Calculated properties

Task: estimate the DFT-HSE06 result for MnMoAs2 in Pmn21 (spins 90° spiral) (remark: doubtful).
Answer: energy relative to the ferromagnetically initialized state 275.6 meV per Mn atom

Task: estimate the AM05 result for CMn2 in C2/m (↑↓↑↓ spin order) (remark: doubtful: it includes the strain energy of another functional's geometry).
Answer: energy relative to the ferromagnetically initialized state 47.13 meV per Mn atom

Task: estimate the DFT-PBEsol result for Ge2MnSe4 in C2/m (up-up-down magnetic order) (remark: doubtful).
Answer: energy relative to the ferromagnetically initialized state 12.59 meV per Mn atom

Task: estimate the rVV10 result for MnSnSe4 (manganese tin selenide) in P2/m (magnetic moments in a 90° spiral) (remark: doubtful).
Answer: energy relative to the ferromagnetically initialized state 11.39 meV per Mn atom

Task: estimate the MS-PBEl result for MnPdP in Pmmn (spins up-up-down-down) (remark: doubtful: it includes the strain energy of another functional's geometry).
Answer: energy relative to the ferromagnetically initialized state 133.8 meV per Mn atom

Q: What does optB86b-vdW give for MnPd5Bi in P4/mmm (spins up-up-down) (remark: doubtful)?
A: The energy relative to the ferromagnetically initialized state is 35.98 meV per Mn atom.

Task: estimate the DFT (LDA) result for the Ta-Mn-Ir compound TaMnIr2 in P4/mmm (up-up-down magnetic order) (remark: doubtful).
Answer: energy relative to the ferromagnetically initialized state 24.21 meV per Mn atom

Q: What does rev-vdW-DF2 give for the Zr-Nb-Mn compound ZrNbMn4 in F-43m (AFM ↑↑↓↓) (remark: doubtful: it includes the strain energy of another functional's geometry)?
A: The energy relative to the ferromagnetically initialized state is 17.87 meV per Mn atom.

Q: What does DFT-HSE06 give for CsK2MnSe4 in I-42m (spins up-up-down) (remark: doubtful)?
A: The energy relative to the ferromagnetically initialized state is -7.449 meV per Mn atom.

Task: estimate the DFT-r2SCAN result for MnReIr8 in P4/m (spins up-up-down) (remark: doubtful).
Answer: energy relative to the ferromagnetically initialized state 10.88 meV per Mn atom

Q: What does DFT (LDA) give for Mn3Pt in Pm-3m (spins up-up-down) (remark: doubtful: it includes the strain energy of another functional's geometry)?
A: The energy relative to the ferromagnetically initialized state is -75.67 meV per Mn atom.

Q: What does WC give for the Ti-Mn compound TiMn2 in Fd-3m (AFM ↑↑↓↓) (remark: doubtful: it includes the strain energy of another functional's geometry)?
A: The energy relative to the ferromagnetically initialized state is 4.019 meV per Mn atom.